First-principles data

At the PBEsol (partly with r2SCAN force constants) + T-matrix and Boltzmann transport level, B on Si's site in 4H-SiC [P63mc] (4H polytype, hexagonal (h) Si site, charge -1, no free-carrier scattering, 1e20 defects/cm³) (remark: the same calculation in r2SCAN missed its lab check on dopants that give free carriers; the defect's scattering is probably a little low) shows an average phonon-defect scattering rate at 2 THz of 0.037 ns⁻¹, an average phonon-defect scattering rate at 3 THz of 0.18 ns⁻¹, an average phonon-defect scattering rate at 4 THz of 0.55 ns⁻¹, an average phonon-defect scattering rate at 6 THz of 2.9 ns⁻¹, an average phonon-defect scattering rate at 8 THz of 16 ns⁻¹ and an average phonon-defect scattering rate at 12 THz of 86 ns⁻¹.